DFT results

formula	system	functional	remark	segregation energy from its most stable site in bulk Mo (negative if bound) (most stable site) [eV]
Cu impurity at the bcc Mo Σ5 (310)[001] symmetric tilt GB	1.27 solute atoms per nm²	RPBE	the same calculation in r2SCAN missed its lab check	-0.47